Simulation summary

According to r2SCAN meta-GGA, the neutral N self-interstitial (N(i)) in AlN5Sc3Y [R3m, rhombohedral] (30-atom cell) has a largest shift of a host atom of 0.656 Å.
According to DFT-LDA, the (11-20) surface of CdZn2Te3 [P3m1] (8.7 Å film) has a surface energy of 0.36 J/m2.